Calculated properties

crystal	symmetry	case	method	result
Sn₃SSe₃Te₂	P3m1	P3m1 order with 12% unlike pairs	r²SCAN+D3(BJ)	D_calc 5.863 g/cm3; mean nearest-neighbor separation 2.751 Å; lattice parameter a 3.887 Å; c-axis length 38.11 Å
Ag₂NiCo	P6̄m2	-	GGA-PBEsol	D_calc 10.10 g/cm3; mean nearest-neighbor separation 2.676 Å; lattice parameter a 2.676 Å; c-axis length 17.68 Å; Ag-site bond length averaged over the 12 nearest neighbours 2.686 Å